FeCoRuGe (P3m1), ordering with P3m1 symmetry, 67% of pairs unlike / N12 (remark: doubtful: it includes the strain energy of another functional's geometry) / ΔE relative to the P3m1 ordered structure (33% unlike pairs): -4.272 meV/atom
In2TeS4 (C2/m) / r2SCAN+D4 / volume per atom: 26.3 A^3/atom
HfPdAgAl (F-43m) / GGA-PBEsol / calculated band gap: 0.00 eV
HfFe2In (P4/mmm), on the lattice of TiFe2In / r2SCAN+SOC / magnetization M: 0.34 μB per atom
HfZr2S2Te4 (Cm), +1.2% biaxial strain in the (001) plane / rev-vdW-DF2 / mean density of states in a window of roughly ±0.2 eV centred on EF: 0.239 states/eV per atom / energy difference ΔE with respect to the unstrained lattice: 2.089 meV/atom / average in-plane stress (tensile positive): 1.072 GPa
Sr2NiAu (P6_3/mmc) / r²SCAN / mean density of states in a window of roughly ±0.2 eV centred on EF: 0.734 states/eV per atom / modulus of rigidity (Hill average): 10.35 GPa / Hill Young's modulus EH: 27.66 GPa / elastic constant C11: 64.33 GPa / elastic constant C12: 35.13 GPa / elastic constant C13: 11.28 GPa
GaB3P2Sb2 (Amm2) / r²SCAN / mass density: 5.031 g/cc / average nearest-neighbor distance: 2.135 Å / a: 3.531 Å / b: 7.310 Å / cell length c: 10.42 Å / mean B-site bond distance (CN = 4): 2.177 Å
Nb2Mo2AgCu3 (P4mm), biaxially strained by +1.6% in the (001) plane / r²SCAN / strain component in the direction normal to (001): -1.242 %